Calculated properties

Q: What does r2SCAN+rVV10 give for K4TlI5 (space group I4/m, #87)?
A: The shortest K–I bond length is 3.49 Å and the shortest Tl–I bond length is 3.50 Å.

Task: estimate the DFT-r2SCAN result for Zr3IrGa5 (space group P-62m, #189).
Answer: electronic density of states N(EF) with SO coupling 0.33 per eV per atom

Q: What does DFT-r2SCAN give for Hf2AuAl3 (space group R-3m)?
A: The shortest Au–Al bond length is 2.62 Å and the shortest Hf–Al bond length is 3.08 Å.

Q: What does DFT-r2SCAN give for NaGd2RuO6 (space group P21/c, #14)?
A: The mean Bader effective charge QB of Na is 0.86 e, the mean Bader effective charge QB of Gd is 2.17 e, the mean Bader effective charge QB of Ru is 2.10 e and the mean Bader effective charge QB of O is -1.22 e.